Computed values

When InAlAs<sub>2</sub>(110) covered by VPt<sub>3</sub> is calculated with r2SCAN with HSE06 band edges (remark: this method failed its lab check), the Schottky barrier height for electrons is 0.78 eV and the Schottky barrier height for holes is 0.58 eV.
When BeTe(110) covered by Au<sub>2</sub>Ga is calculated with r2SCAN with HSE06 band edges (remark: this method failed its lab check), the Schottky barrier height for electrons is 1.77 eV and the Schottky barrier height for holes is 0.64 eV.
We ran r2SCAN with HSE06 band edges on BeCo on Si(110) (remark: this method failed its lab check) and found that its Schottky barrier height for electrons is 0.49 eV and its Schottky barrier height for holes is 0.63 eV.
When the orthorhombic PtGe<sub>2</sub>(010)/cubic Cu<sub>3</sub>NbSe<sub>4</sub>(100) contact is calculated with r2SCAN+rVV10 with HSE06 band edges (remark: this method failed a lab check: a barrier's change between two metals on one substrate), the Schottky barrier height for electrons is 0.78 eV and the Schottky barrier height for holes is 1.37 eV.
We ran r2SCAN with HSE06 band edges on Si(100) covered by TiCu (remark: this method failed its lab check) and found that its Schottky barrier height for electrons is 0.27 eV and its Schottky barrier height for holes is 0.85 eV.
We ran r2SCAN with HSE06 band edges on ZnSe(110) covered by C<sub>49</sub>-TiSi<sub>2</sub> (remark: this method failed a lab check: a barrier's change between two contacts on one III–V crystal; this method failed a lab check: a barrier's change between two nitrides or other such compounds on Si or Ge) and found that its Schottky barrier height for electrons is 0.75 eV and its Schottky barrier height for holes is 1.54 eV.
We ran r2SCAN with hybrid band edges on amorphous Be0.7Zr0.3O1.3 on GaN (remark: a learned potential made the glass; this method failed a lab check: barrier for electrons) and found that its CBO (insulator minus the semiconductor) is 1.909 eV.
We ran r2SCAN+rVV10 with HSE06 band edges on Tl(0001)/fluorite-structured BaF<sub>2</sub>(111) and found that its Schottky barrier height for electrons is 3.00 eV.
We ran r2SCAN+rVV10 with HSE06 band edges on the hexagonal TaB<sub>2</sub>(0001)/orthorhombic LaGaO<sub>3</sub>(110) contact (remark: this method failed a lab check: a barrier's change between two metals on one substrate) and found that its Schottky barrier height for electrons is 1.93 eV and its Schottky barrier height for holes is 3.58 eV.
We ran r2SCAN+rVV10 with HSE06 band edges on Fddd TiSi2(111) on Cmcm MgTi2O5(001) (remark: this method failed a lab check: a barrier's change between two metals on one substrate) and found that its Schottky barrier height for electrons is 0.50 eV and its Schottky barrier height for holes is 3.95 eV.
We ran r2SCAN+rVV10 with HSE06 band edges on the γ′-Cu<sub>3</sub>Al(001)/rhombohedral ZnGeO<sub>3</sub>(0001) contact (remark: this method failed a lab check: a barrier's change between two metals on one substrate) and found that its Schottky barrier height for electrons is 0.44 eV and its Schottky barrier height for holes is 4.02 eV.
When MoSi<sub>2</sub>(110)/ML SnO is calculated with r2SCAN+rVV10 with HSE06 band edges (remark: the sheet didn't stay whole; this method failed a lab check: a barrier's change between two contacts, against spectra), the Schottky barrier height for electrons is 1.645 eV and the Schottky barrier height for holes is 2.344 eV.
We ran r2SCAN+rVV10 with HSE06 band edges on Pnma NiGe(001) on I-42m NiSi3P4(100) (remark: this method failed a lab check: a barrier's change between two metals on one substrate) and found that its Schottky barrier height for electrons is 0.61 eV and its Schottky barrier height for holes is 0.31 eV.
When diamond(110) covered by Nb<sub>3</sub>Ga<sub>2</sub> is calculated with r2SCAN with HSE06 band edges (remark: this method failed its lab check), the Schottky barrier height for electrons is 4.09 eV and the Schottky barrier height for holes is 1.21 eV.
We ran r2SCAN+rVV10 with HSE06 band edges on Cu(001)/wurtzite-structured ZnO(10−10) and found that its Schottky barrier height for electrons is 0.26 eV. In the lab, Cu on ZnO shows a Schottky barrier for electrons of 0.45 eV (298 K, vacuum-cleaved surface, I-V).
When the hexagonal Zr<sub>5</sub>Al<sub>3</sub>C(10-11)/SiC(110) (F-43m) contact is calculated with r2SCAN+rVV10 with HSE06 band edges (remark: this method failed a lab check: a barrier's change between two metals on one substrate), the Schottky barrier height for electrons is 0.53 eV and the Schottky barrier height for holes is 1.70 eV.
When β-Ga<sub>2</sub>O<sub>3</sub>(100) covered by HfGe<sub>2</sub> is calculated with r2SCAN with HSE06 band edges (remark: this method failed its lab check), the Schottky barrier height for electrons is 0.14 eV and the Schottky barrier height for holes is 4.05 eV.
We ran r2SCAN with hybrid band edges on the a-Hf<sub>0.9</sub>Pr<sub>0.1</sub>O<sub>1.95</sub>/GaN interface (remark: a learned potential made the glass; this method failed a lab check: barrier for electrons; 4f levels left out) and found that its CBO (insulator minus the semiconductor) is 1.827 eV.
We ran r2SCAN with HSE06 band edges on Si(111) covered by TiSi, with Ag segregation (remark: this method failed its lab check) and found that its Schottky barrier height for electrons is 0.47 eV and its Schottky barrier height for holes is 0.65 eV.
We ran r2SCAN+rVV10 with HSE06 band edges on V(110)/Sr-terminated orthorhombic perovskite-structured SrHfO<sub>3</sub>(010) and found that its Schottky barrier height for electrons is 1.29 eV.
When the rhombohedral Bi(01-12)/tetragonal Zr<sub>3</sub>GeO<sub>8</sub>(103) contact is calculated with r2SCAN+rVV10 with HSE06 band edges (remark: this method failed a lab check: a barrier's change between two metals on one substrate), the Schottky barrier height for electrons is 2.16 eV and the Schottky barrier height for holes is 3.56 eV.
We ran r2SCAN on Sb_(Ge,Si) at the PtSi(110)/Si<sub>0.5</sub>Ge<sub>0.5</sub>(111) interface (areal density 1.25 × 10¹⁴ cm⁻²) (remark: the Fermi level reaches a band edge; a lone dopant may differ; an idealized interface; this method failed its lab check) and found that its n-type SBH is 0.60 eV and its φ<sub>B</sub>,p is -0.01 eV.
When VS<sub>2</sub>/ML SnO is calculated with r2SCAN+rVV10 with HSE06 band edges (remark: this method failed a lab check: a barrier's change between two contacts, against spectra), the Schottky barrier height for electrons is 2.923 eV and the Schottky barrier height for holes is 1.065 eV.
We ran r2SCAN with HSE06 band edges on ZnSe(110) covered by HfGa<sub>3</sub> (remark: this method failed its lab check) and found that its Schottky barrier height for electrons is 0.90 eV and its Schottky barrier height for holes is 1.39 eV.
When CoAl on ZnTe(001) is calculated with r2SCAN with HSE06 band edges (remark: this method failed a lab check: a barrier's change between two contacts on one III–V crystal; this method failed a lab check: a barrier's change between two nitrides or other such compounds on Si or Ge), the Schottky barrier height for electrons is 0.73 eV and the Schottky barrier height for holes is 1.23 eV.
When Pnma PdSi(111) on I-4 BAsO4(100) is calculated with r2SCAN+rVV10 with HSE06 band edges (remark: this method failed a lab check: a barrier's change between two metals on one substrate), the Schottky barrier height for electrons is 1.33 eV and the Schottky barrier height for holes is 5.42 eV.
We ran r2SCAN+rVV10 with HSE06 band edges on the tetragonal TaO<sub>2</sub>(110)/orthorhombic Ag<sub>5</sub>SbS<sub>4</sub>(110) contact (remark: this method failed a lab check: a barrier's change between two metals on one substrate) and found that its Schottky barrier height for electrons is 0.08 eV and its Schottky barrier height for holes is 1.40 eV.
When HfPd3 on 4H-SiC(0001) is calculated with r2SCAN with HSE06 band edges (remark: this method failed its lab check), the Schottky barrier height for electrons is 1.52 eV and the Schottky barrier height for holes is 1.62 eV.
We ran r2SCAN with HSE06 band edges on β-Ga<sub>2</sub>O<sub>3</sub>(100) covered by VRh (remark: this method failed its lab check) and found that its Schottky barrier height for electrons is 0.44 eV and its Schottky barrier height for holes is 3.75 eV.
We ran r2SCAN with hybrid band edges on the a-Sc<sub>0.9</sub>Al<sub>0.1</sub>O<sub>1.5</sub>/GaN interface (remark: a learned potential made the glass; this method failed a lab check: barrier for electrons) and found that its CBO (insulator minus the semiconductor) is 1.867 eV.
We ran r2SCAN+rVV10 with HSE06 band edges on Cd(0001)/ML MoS<sub>2</sub> (remark: this method failed a lab check: a barrier's change between two contacts, against spectra) and found that its Schottky barrier height for electrons is 0.227 eV and its Schottky barrier height for holes is 1.851 eV.
We ran r2SCAN with hybrid band edges on amorphous Ti0.8Tb0.2O1.16N0.5 on GaN (remark: a learned potential made the glass; this method failed a lab check: barrier for electrons; 4f levels left out) and found that its CBO (insulator minus the semiconductor) is 0.214 eV.